Simulation summary

Within r²SCAN shifted to the HSE06 gap, Na4SrSi3O9 (R32) is found to have a direct-transition absorption onset at α = 1 × 10⁴ cm⁻¹ of 6.26 eV, a theoretical absorption onset relative to the band gap of 0.21 eV, a direct-transition absorption onset at α = 10 × 10⁴ cm⁻¹ of 7.57 eV, a direct absorption coefficient at 589 nm of 0.00 per μm and a maximum theoretical PV efficiency for a 0.5-micrometer-thick absorber (direct absorption only) of 0.0 %.

Within DFT-r2SCAN, the scandium arsenide Sc₅As₂ (C2/c, no. 15) is found to have a magnetic moment per atom of 0.21 μB/atom.

Within r²SCAN+rVV10, Eu(NH₃)₂(BH₄)₂ (Pbcn, no. 60) is found to have an in-plane me* of 0.66 mₑ, an electron density-of-states effective mass of 0.45 mₑ, an effective density of states for electrons at T = 300 K of 7.5e+18 cm⁻³, a splitting between the lowest CB and the next like-spin CB of 0.32 eV, a separation between the spin-up and spin-down conduction band minima of 0.11 eV and a m*_DOS,h of 22 mₑ.

Within DFT-r2SCAN, the lanthanum nickel copper germanide La₂Ni₄CuGe₃ (P4̄m2, no. 115) is found to have an unscreened plasma frequency of 3.88 eV, a square root of the mean-square Fermi velocity of 3.75 ×10⁵ m/s, a bulk resistivity × electron mean free path of 13.3 ×10⁻¹⁶ Ω m², a smallest principal plasma frequency of 2.97 eV, a plasma frequency along the direction where it is highest of 4.26 eV and a product of resistivity and electron mean free path along the most favourable axis of 11.2 ×10⁻¹⁶ Ω m².